Simulation summary

(100) Nb3WMo2 surface (space group Cmmm, #65), film thickness 6.8 Å
functional: MACE-MPA-0 (machine-learned potential)
remark: doubtful: the cells may differ in a second way, such as a distortion that only some of them made, so their differences needn't come from the stated change
specific surface energy: 2.61 J/m^2

Cu2CdSiS2Se2 (space group Fmm2), (110) surface, 5.5 Å film
functional: r2SCAN
specific surface energy: 0.46 J/m^2

(110) RhPtCu4 surface (space group P4/mmm, #123), film thickness 7.7 Å
functional: PET-MAD-S 1.6 (machine-learned potential)
specific surface energy: 1.94 J/m^2

(100) In3PAs2 surface (space group Imm2, #44), film thickness 4.3 Å
functional: vdW-DF-C09
remark: doubtful: it includes the strain energy of another functional's geometry
specific surface energy: 0.60 J/m^2

(001) Sc2TiNbGe2 surface (space group P-4m2, #115), film thickness 7.3 Å
functional: LDA
remark: doubtful: it includes the strain energy of another functional's geometry
specific surface energy: 1.14 J/m^2

Co2Ni3Al2 (space group C2/m), (001) surface, 11.2 Å film
functional: HSE06
remark: doubtful: it includes the strain energy of another functional's geometry
specific surface energy: 2.07 J/m^2

(11-20) Ta4GaAlC2 surface (space group P-6m2, #187), film thickness 6.2 Å
functional: r²SCAN+D3(BJ)-ATM
specific surface energy: 3.06 J/m^2

(100) Mo2Rh2Pt5 surface (space group C2/m, #12), film thickness 4.1 Å
functional: r2SCAN
specific surface energy: 2.36 J/m^2

V4MoPt5 (space group P4/mmm), (110) surface, 7.6 Å film
functional: HSE06
remark: doubtful: it includes the strain energy of another functional's geometry
specific surface energy: 2.88 J/m^2

(10-10) Li2TlAsI6 surface (space group R-3, #148), film thickness 8.3 Å
functional: PBEsol
specific surface energy: 0.14 J/m^2

TiAl5 (space group C2/m), (010) surface, 4.3 Å film
functional: rev-vdW-DF2
remark: doubtful: it includes the strain energy of another functional's geometry
specific surface energy: 1.05 J/m^2

Sr (strontium) (space group Im-3m, #229), (111)-oriented surface, film thickness 5.4 Å
functional: PET-OMAD-S (machine-learned potential)
specific surface energy: 0.38 J/m^2

(010) FrAsH surface (space group C2/m, #12), film thickness 8.6 Å
functional: r2SCAN
specific surface energy: 0.38 J/m^2

Ga2Al3Sb5 (space group I-4m2), (100) surface, 8.7 Å film
functional: PET-MAD-S 1.6 (machine-learned potential)
specific surface energy: 0.63 J/m^2

(100) VRuGa surface (space group I4mm, #107), film thickness 10.5 Å
functional: HSE06
remark: doubtful: it includes the strain energy of another functional's geometry
specific surface energy: 2.31 J/m^2

(10-10) CsKNa2Te2 surface (space group P-3m1, #164), film thickness 13.9 Å
functional: PET-OMat-S (machine-learned potential)
specific surface energy: 0.43 J/m^2